Computed values

- Ga dangling bond with three N back-bonds and added NH2 near the SiO2 interface on the polar faces of GaN, 0.6 Å deep in GaN, interface 1, Ga-face (0001) GaN/SiO2: TASK (remark: one site in one model; a metastable level in HSE06; a lower structure may be missing; the passivant also bonds to other atoms; its depth differs with its charge; the same calculation in HSE06 missed its lab check) E(+2/+1) − EV, with EV of GaN 0.20 eV